Calculated properties

We ran DFT-HSE06 on Ru migration by the interstitial mechanism in AlN [P63mc] (wurtzite, charge +1, unpaired electrons: 1) (remark: r2SCAN's barrier changed by +0.38 eV from the smaller supercell to the larger, so it may not be converged in the cell's size; The lowest form's or the saddle's largest moves, in the smaller cell and then in HSE06, add up to over 0.8 Å, so HSE06's value is less sure) and found that its energy barrier for migration within the (0 0 1) plane is 1.63 eV.
We ran DFT-HSE06 on the Y–vacancy pair moving on the Ga sublattice in monoclinic gallium oxide (Ga2O3) [C2/m] (β-phase, triply negative) (remark: r2SCAN's barrier changed by +0.34 eV from the smaller supercell to the larger, so it may not be converged in the cell's size; In r2SCAN a form with the empty site further from the guest, or the host further rearranged, lies up to 0.2 eV below the lowest compact form) and found that its ΔEm ([0 1 0] direction) is 1.81 eV and its max. ETS over solute jumps is 1.32 eV.
When N migration by the vacancy mechanism in MgO [Fm-3m] (rock-salt, on O's site, paired with a vacancy of O, charge +1) is calculated with DFT-r2SCAN, the 3D migration barrier is 2.52 eV and the max. ETS over solute jumps is 2.52 eV.
We ran DFT-r2SCAN on diffusion of interstitial P in monoclinic ordered Hf0.5Zr0.5O2 [Pc] (ordered ferroelectric, singly negative) and found that its ΔEm ([0 0 1] direction) is 0.61 eV, its upper limit on E_mig for (0 1 0) in-plane diffusion is 1.29 eV and its upper bound on the 3D migration barrier is 1.83 eV.